At the r2SCAN+D3(BJ) level, NbO2 (R3m) shows a mass per unit volume of 5.638 g/cm³, a mean nearest-neighbour distance of 2.069 Å, an a-axis length of 2.959 Å, a c-axis length of 14.56 Å and a ⟨dNN⟩ (O site, 3-fold coordination) of 2.069 Å. When NbO2 (I41/a) is measured, the density is 5.9 g/cm³ (single crystal, 293 K). According to DFT-HSE06, Cu6In2N (Fm-3m) has an enthalpy of formation of 0.23 eV/atom. According to DFT-r2SCAN, In2TlAl2Sb5 (Imm2) (under 6 GPa) has a V/N of 29.9 Å³/atom. According to r2SCAN+SOC, Sc2B3N5 (Imm2) has a V/N of 8.2 Å³/atom. At the DFT-HSE06 level, FrCdI3 (Pm-3m) shows a calculated band gap of 0.57 eV. At the DFT-PBEsol level, Cd3HgBe2Te6 (P3m1) shows a V/N of 30.1 Å³/atom. According to DFT-r2SCAN, epsilon-Co3N has a mass per unit volume of 8.324 g/cm³, a mean nearest-neighbour distance of 1.868 Å, an a-axis length of 4.534 Å, a c-axis length of 4.277 Å and a ⟨dNN⟩ (Co site, 2-fold coordination) of 1.868 Å. As measured, Co3N (hexagonal close-packed) has a density of 7.92 g/cm³. According to DFT-r2SCAN, Ca2Ge2TeSe3 (Pm) has an enthalpy of formation of -1.08 eV/atom.